| Compound | Symmetry | System | Method | Remark | Common logarithm of the diffusion constant in m² s⁻¹ at 100 °C | Common logarithm of the diffusion constant in m² s⁻¹ at 400 °C | Common logarithm of the diffusion constant in m² s⁻¹ at 800 °C | Apparent activation energy of the diffusion coefficient at 400 °C [eV] | log10 D_0 (D_0 in m²/s, T = 400 °C) |
|---|---|---|---|---|---|---|---|---|---|
| TiAl | P4/mmm | He migration by the interstitial mechanism, in the fastest direction, along [001] | RPBE + harmonic transition-state theory on rescaled r2SCAN geometries and vibrations | not checked against measurements; run without spin, though r2SCAN would give the crystal moments; most of the impurity would be trapped at vacancies, so a measured diffusivity would be lower | -9.7 | -8.1 | -7.4 | 0.25 | -6.2 |